Calculated properties

CdKSb (space group No. 129), biaxial ε_∥ = +1%, (001) plane | PBE0 | calculated energy gap 0.00 eV